Simulation summary

MgSiSbP (I2_12_12_1) by r²SCAN -> ρ 3.40 g/cm^3, ΔE vs. competing phases 121 meV atom⁻¹, atomization energy per atom 3.35 eV per atom